TaPbSe2 in P-6m2 by r²SCAN+rVV10 (remark: doubtful: it includes the strain energy of another functional's geometry) -> formation energy -0.8 eV/atom
GaAl2As2P in Cm by MACE-MPA-0+D3(BJ) (machine-learned potential) -> formation energy -0.4 eV/atom